First-principles data

Within PBEsol, Hf2NbN2 (R-3m) is found to have a formation energy of -1.30 eV/atom.

La2Ru4Si3GeN2 (Amm2, No. 38) was studied in PBEsol, where its formation energy equals -0.83 eV/atom.

Within PET-OMAD-S (machine-learned potential), In2GaBSb2P2 (Pmm2, No. 25) is found to have a formation energy of 0.07 eV/atom.

Within AM05, Ni5GeGa (P4/mmm, No. 123) is found to have a formation energy of -0.22 eV/atom.

barium zirconate (R-3c, No. 167) was studied in HSE06, where its formation energy equals -3.48 eV/atom. Measurements on BaZrO3 (Pm-3m) find a formation enthalpy of -1779.5 kJ/mol (298 K).

LaAlSi (I41md, No. 109) was studied in PBEsol, where its formation energy equals -0.71 eV/atom.

zircon-type scandium vanadate was studied in MS0, where its formation energy equals -3.09 eV/atom.

Within r2SCAN, InGa4As4P (Imm2, No. 44) is found to have a formation energy of -0.43 eV/atom.

W3VCN (Imm2, No. 44) was studied in PBEsol, where its formation energy equals -0.32 eV/atom.

BeCd3Te4 (I-42m, No. 121) was studied in PET-OMAD-S (machine-learned potential), where its formation energy equals -0.36 eV/atom.

Within LDA, Ba2CuZn (R3m) is found to have a formation energy of -0.10 eV/atom.

Within LDA, MgLiAgTiSe4 (I-4, No. 82) is found to have a formation energy of -0.89 eV/atom.

Within r²SCAN+SOC, ordered Ta0.75Nb1.25Mo (I4/mmm, No. 139) is found to have a formation energy of -0.11 eV/atom.

Ti2Au2Cu2InAl (P-4m2) was studied in HSE06, where its formation energy equals -0.31 eV/atom.

Within MACE-MPA-0 (machine-learned potential), BaRhGe3 (I4mm, No. 107) is found to have a formation energy of -0.56 eV/atom.

ordered Sn0.4Si0.2Ge0.4 (R3m, No. 160) was studied in r2SCAN, where its formation energy equals 0.08 eV/atom.

InGa3P3As (Cm, No. 8) was studied in HSE06 (remark: doubtful: it includes the strain energy of another functional's geometry), where its formation energy equals -0.45 eV/atom.

Within vdW-DF, Hf3RuCd2 (P4/mmm, No. 123) is found to have a formation energy of -0.24 eV/atom.

V10CoNi (C2/m, No. 12) was studied in r2SCAN, where its formation energy equals -0.07 eV/atom.

AuInAg2 (P4mm, No. 99) was studied in HSE06, where its formation energy equals -0.09 eV/atom.

CaPt3Ga4 (P4/mmm, No. 123) was studied in N12, where its formation energy equals -0.67 eV/atom.

RaSr2Se3 (P-3m1) was studied in PET-MAD-S 1.6 (machine-learned potential), where its formation energy equals -2.31 eV/atom.

Within PBEsol, Ti2Al3 (Fdd2, No. 43) is found to have a formation energy of -0.39 eV/atom.

Cd2HgZnTe3S (Pmm2, No. 25) was studied in r2SCAN, where its formation energy equals -0.50 eV/atom.

Cs3RbH4Po4 (Imm2) was studied in r2SCAN, where its formation energy equals -0.62 eV/atom.

Cu2GeO3 (Imm2, No. 44) was studied in r2SCAN, where its formation energy equals -0.97 eV/atom.

Within PBEsol, MgYAu2Ga2 (P-3m1, No. 164) is found to have a formation energy of -0.67 eV/atom.

Within BEEF-vdW, Sc4As3Se (Pm-3m, No. 221) is found to have a formation energy of -1.43 eV/atom.

HfTi3C2As2 (P3m1) was studied in HSE06 (remark: doubtful: it includes the strain energy of another functional's geometry), where its formation energy equals -1.03 eV/atom.

MgInAlO4 (R3m, No. 160) was studied in LDA (remark: doubtful: it includes the strain energy of another functional's geometry), where its formation energy equals -2.79 eV/atom.

InGa5Sb4As2 (P1, No. 1) was studied in WC (remark: doubtful: it includes the strain energy of another functional's geometry), where its formation energy equals -0.16 eV/atom.

LaAu2Si2 (I4/mmm, No. 139) was studied in HSE06, where its formation energy equals -0.56 eV/atom.